{"compound": "tetragonal Ba₂CaPbTi₄O₁₂", "space_group": "I4mm", "method": "RPBE", "remark": "doubtful: it includes the strain energy of another functional's geometry", "enthalpy of mixing ΔH_mix from the P4mm end members BaPbTi₂O₆ and BaCaTi₂O₆ [meV/atom]": 1.491}